First-principles data

InCr3O4Cl4, sheet; PBEsol; hole mass (harmonic mean over directions): 0.814 m_e; largest spin moment on one atom: 2.852 μB